Simulation summary

r2SCAN meta-GGA gives Mn diffusion along the coincidence interface of Cu(111) with Ti(0001) (matched at 4:3 surface cells, rotated by 30°, Ti strained by -0.6% and -0.6%) (remark: this method missed its lab check; an idealized interface) a ΔE_seg (reference: most stable solute site in bulk Cu, negative = segregation favored) of 0.01 eV.